First-principles data

formula & symmetry & theory & result \\
\hline
monoclinic potassium neodymium terbium selenide (K2NdTbSe4) & P2/m, #10 & r2SCAN+rVV10 & electron mass parallel to the b-axis 0.48 m_0; electron effective mass in a direction tilted 2 degrees from the a axis 0.50 m_0; electron effective mass at 2° from the normal to the ab plane 0.77 m_0 \\
NaTlCO3 & C2/m & r2SCAN & electron effective mass at 15° from the normal to the ab plane 0.23 m_0; electron mass parallel to the b-axis 0.60 m_0; electron effective mass in a direction tilted 15 degrees from the a axis 1.9 m_0 \\